Simulation summary

- AsIn2P (P-4m2): r2SCAN average volume per atom 27.1 Å^3/atom
- famatinite (Cu3S4Sb), (102) surface: r2SCAN vacuum work function 5.38 eV
- GeLuRu (Pnma): r²SCAN+rVV10 magnetization M 0.00 μB/atom
- SiSr2Zn3 (Imm2): r2SCAN average volume per atom 24.3 Å^3/atom
- LaRh2Ti2 (I4/mmm), double counting: fixed, bands: pbesol, kelvin: 600: PBEsol+DMFT at 600 K with a fixed double counting, paramagnetic band gap of the paramagnetic state from DMFT 0.0 eV, m*/m_band (DMFT) 1.13, γ per formula unit (DMFT) 15.1 mJ/(mol K²), long-lived local magnetic moment (DMFT) 0.16 μB, equal-time local moment from DMFT 1.593 μB
- HgCd2 (I4/mmm): the RPA on formation and cohesion (on r²SCAN's orbitals) RPA cohesive energy 0.82 eV/atom, formation energy in the random phase approximation -0.01 eV/atom
- ScSe5 (P2_1/c): HSE06 theoretical bandgap 1.67 eV
- mullite-type Bi2Fe4O9(010): r²SCAN+U surface formation energy 0.78 J/m^2